- tetragonal LiCuO in I4/mmm, temperature: 600, bands: hse06, doping: 21: Boltzmann transport with scattering in proportion to the density of states (r2SCAN's bands fitted to HSE06's, with spin-orbit coupling) n-type Seebeck coefficient S (n = 10²¹ cm⁻³, T = 600 K, τ⁻¹ ∝ DOS) -20 μV/K, Seebeck coefficient α with DOS-proportional scattering at a p-type doping level of 10²¹ cm⁻³ and 600 K 60 μV/K
- sperrylite (PtAs2), temperature: 600, bands: hse06, doping: 21: Boltzmann transport with scattering in proportion to the density of states (r2SCAN's bands fitted to HSE06's, with spin-orbit coupling) n-type Seebeck coefficient S (n = 10²¹ cm⁻³, T = 600 K, τ⁻¹ ∝ DOS) 26 μV/K, Seebeck coefficient α with DOS-proportional scattering at a p-type doping level of 10²¹ cm⁻³ and 600 K 20 μV/K
- P2Se3 in P21/c, temperature: 600, bands: hse06, doping: 21: Boltzmann transport with scattering in proportion to the density of states (r2SCAN's bands fitted to HSE06's, with spin-orbit coupling) n-type Seebeck coefficient S (n = 10²¹ cm⁻³, T = 600 K, τ⁻¹ ∝ DOS) -111 μV/K, Seebeck coefficient α with DOS-proportional scattering at a p-type doping level of 10²¹ cm⁻³ and 600 K 106 μV/K
- cubic Cs4AuCl3 in Im-3m, temperature: 600, bands: hse06, doping: 21: Boltzmann transport with scattering in proportion to the density of states (r2SCAN's bands fitted to HSE06's, with spin-orbit coupling) n-type Seebeck coefficient S (n = 10²¹ cm⁻³, T = 600 K, τ⁻¹ ∝ DOS) -89 μV/K, Seebeck coefficient α with DOS-proportional scattering at a p-type doping level of 10²¹ cm⁻³ and 600 K -8 μV/K